DFT results

| crystal | symmetry | case | method | result |
|---|---|---|---|---|
| tetragonal In2IrO6 (001) surface | P4_2/mnm | 4.9 Å thick film | HSE06 | ionisation energy 5.37 eV |
| tetragonal AuNb2V (110) surface | P4/mmm | 4.6 Å thick film | r2SCAN | surface energy 1.85 J m-2 |
| Ni2CoCu5Al8 | Amm2 | - | MACE-MPA-0 (machine-learned potential) | modulus of rigidity (Hill average) 42.51 GPa; VRH Young's modulus 116.0 GPa; highest phonon frequency at q = 0 for the cell used in the calculation 342.4 cm^-1; E_mix (ref. NiCu3Al4 and NiCo3Al4, both Cmmm) -10.22 meV atom⁻¹; ν_VRH 0.364; polycrystalline longitudinal elastic wave velocity vl 5.838 km s⁻¹ |
| tetragonal CuNi4Pt2Rh | I4/mmm | - | HISS | calculated E_gap 0.00 eV |